| formula | symmetry | system | theory | result |
|---|---|---|---|---|
| InZnBi | Cm | - | DFT (PBEsol) | theoretical density 8.696 g/cm^3; mean nearest-neighbour (NN) spacing 2.736 angstrom; a-axis length 7.827 angstrom; b lattice parameter 5.677 angstrom; c lattice constant 6.975 angstrom; angle β between the conventional lattice vectors a and c 106.4 deg |
| Sn2Ru3VNb | R3m | - | r2SCAN meta-GGA | theoretical density 9.617 g/cm^3; mean nearest-neighbour (NN) spacing 2.649 angstrom; a-axis length 4.376 angstrom; c lattice constant 21.38 angstrom; mean first-shell distance ⟨R⟩ for the Sn site 2.895 angstrom |
| Ge7S3SeTe3 | R3m | - | r2SCAN meta-GGA | theoretical density 5.221 g/cm^3; mean nearest-neighbour (NN) spacing 2.665 angstrom; a-axis length 3.979 angstrom; c lattice constant 74.21 angstrom; average distance from the Ge site to its 6 nearest neighbors 2.921 angstrom |
| Fe3Au8 | C2/m | spins alternating (010) planes | r2SCAN meta-GGA | theoretical density 16.03 g/cm^3; mean nearest-neighbour (NN) spacing 2.754 angstrom |